Computed values

- Rh₂ZnB [R3m, No. 160]: DFT-r2SCAN nearest-neighbour bond length d(Rh–B) 2.10 Å, nearest-neighbour bond length d(Rh–Zn) 2.64 Å
- PtTeCl [P42/mmc]: r2SCAN+rVV10 nearest-neighbour bond length d(Pt–Cl) 2.47 Å, nearest-neighbour bond length d(Pt–Te) 2.58 Å
- K₂PuO₄ [I4/mmm, No. 139]: DFT-r2SCAN energy above the ground-state hull 0.0 meV per atom, cohesive energy (E_coh) 4.80 eV atom⁻¹, D_calc 5.30 g/cm3, ΔE_f with SOC -2.534 eV atom⁻¹
- Y₃ZrIr₄ [P4/mmm, No. 123]: DFT-r2SCAN average Bader volume of Y 13.8 Å³, average Bader volume of Zr 12.3 Å³, average Bader volume of Ir 25.5 Å³